At the r²SCAN+SOC level, Mo_V (13-fold site) in V2P (Pnma) (substituted fraction x = 1/16) (remark: doubtful: it includes the strain energy of another functional's geometry) shows a substitution energy of 0.71 eV.
According to r2SCAN, Fe8Co (I4/mmm) has a net magnetization of 2.48 μ_B/atom.
According to HSE06, Va_Ge[0] in a sheet of GeTe (32 atoms per supercell) (remark: doubtful) has a work function φ of 5.38 eV.
According to rev-vdW-DF2, HfTiZr2S8 (C2) has a calculated E_gap of 0.42 eV.
According to MS-PBEl, a film with its surfaces parallel to the (110) planes of TiV2 (thickness t ≈ 9 Å) has an average DOS within approximately ±0.2 eV of the Fermi level of 1.518 states/eV per atom.
According to HSE06, N_C in MgTi2C (R-3m) (substituted fraction x = 1/7) has a substitution energy of -1.70 eV.
According to HSE06, the (100) face of α-cristobalite GeO2 (t_film = 5.0 Å) has an electron affinity of 4.01 eV.
At the r²SCAN-L level, Ta4NbW (P4/mmm) shows an average DOS within approximately ±0.2 eV of the Fermi level of 1.150 states/eV per atom.
At the PBEsol level, CuMn5S8 (I-4m2) shows a lattice parameter a of 6.746 Å and a c-axis lattice parameter of 9.534 Å.
At the r2SCAN level, the (110) face of Pt5In2 (Cccm) (t_film = 11.9 Å) shows a mean nearest-neighbour (NN) spacing of 2.724 Å, a slab thickness d between the centres of the outermost atoms of 10.63 Å and a shortest interatomic distance of 2.690 Å.
At the HSE06 level, Se substituting for I in CsGeBrI2 (P1) (1 in 14) shows a calculated largest gap near EF of 1.266 eV and a calculated HOMO-LUMO gap of 0.000 eV.
At the r²SCAN+D3(BJ)-ATM level, Ge substituting for In (site 3 of 3) in Ca2In8Ga (Cmmm) (1 in 24) shows an average DOS within approximately ±0.4 eV of the Fermi level of 0.414 states/eV per atom.
At the PBEsol level, the (11-20) face of Sc5C (R-3m) (t_film = 4.9 Å) shows an average DOS within approximately ±0.2 eV of the Fermi level of 1.885 states/eV per atom.
At the PBEsol level, S_O (4-fold site) in Co4B6O13 (I-43m) (substituted fraction x = 1/26) (remark: not the ground state) shows a calculated largest gap near EF of 0.353 eV and a calculated HOMO-LUMO gap of 0.353 eV.
According to r2SCAN, Au substituting for Ru (site 3 of 3) in Mo2Ru5 (R-3m) (20% Au) has an average DOS within approximately ±0.4 eV of the Fermi level of 0.907 states/eV per atom.
At the LDA level, the (101) face of Co5Si (P4/mmm) (t_film = 7.4 Å) shows a work function φ of 4.53 eV.
At the r2SCAN level, La2GeS5 (Pbam) shows a lattice parameter a of 8.014 Å, a cell parameter along the b axis of 11.08 Å and a c-axis lattice parameter of 3.937 Å.
According to PBEsol, VH4O2Cl2 (C2/m) (remark: not the ground state) has a calculated largest gap near EF of 0.856 eV and a calculated HOMO-LUMO gap of 0.856 eV.
At the SG4 level, WAs2 (C2/m) shows an average DOS within approximately ±0.4 eV of the Fermi level of 0.409 states/eV per atom.
At the HSE06+D3 level, an atomically thin sheet of Bi2S2Se (R-3m) (2L) shows a cleaving energy of 0.23 J/m².
According to HSE06, the (100) face of ordered Hf0.5Ti0.5Ni (P21/m) (t_film = 14.2 Å) has a calculated E_gap of 0.00 eV.
At the r2SCAN level, Pd_Co in TiCoNiZn (F-43m) (substituted fraction x = 1/8) shows an average DOS within approximately ±0.4 eV of the Fermi level of 0.453 states/eV per atom and a degree of spin polarisation around EF of 40.51 %.
According to PET-OMAD-S (machine-learned potential), Li substituting for Mg (14-fold site) in Mg8YZn4 (I4/mmm) (1 in 32) has a substitution energy of -0.04 eV.
At the r2SCAN level, Ca_Y in CsYZnTe3 (Cmcm) (substituted fraction x = 1/6) shows a substitution energy of 1.22 eV.
According to r2SCAN, Va_Zn[0] (4-fold site) in Sr2Pd2Zn3 (C2/m) (28 atoms per supercell) has an average outward displacement of the defect's nearest neighbors of 0.018 Å and a maximum change in position of a host atom of 0.054 Å.
According to HSE06, Al_Ru[0] in Ru2CoPtAl4 (Cmmm) (32-atom supercell, referenced to the pure elements) (remark: doubtful: it includes the strain energy of another functional's geometry) has a formation energy of 1.60 eV.
At the r2SCAN level, Ga_Ge in Y2GeMoO8 (I-4) (substituted fraction x = 1/4) shows a lattice parameter a of 5.103 Å, a c-axis lattice parameter of 11.06 Å, a mean distance between the dopant and its 4 nearest neighbours of 1.864 Å and a relative change in mean atomic volume of 0.638 %.
According to MACE-MPA-0 (machine-learned potential), InSnO3 (P-31m) has a formation enthalpy of -1.52 eV/atom.
At the r2SCAN level, the (001) face of AuAg (Imma) (t_film = 12.1 Å) shows a mean nearest-neighbour (NN) spacing of 2.873 Å, a slab thickness d between the centres of the outermost atoms of 10.27 Å and a shortest interatomic distance of 2.845 Å.
According to r2SCAN, the (001) face of AcBr2I (Cmcm) (t_film = 9.5 Å) has an ionization energy of 6.95 eV.
According to HSE06, Cr_Mn in Heusler MnCo2Ge (25% Cr doping) has an average DOS within approximately ±0.4 eV of the Fermi level of 0.301 states/eV per atom, a degree of spin polarisation around EF of 25.94 %, a net spin magnetic moment per cell of 19.26 μ_B and a highest spin moment of any atom of 3.557 μ_B.
At the HSE06 level, the (10-11) surface of HfCo6Si6 (P6/mmm) (11.0 Å film) shows an average DOS within approximately ±0.2 eV of the Fermi level of 0.297 states/eV per atom.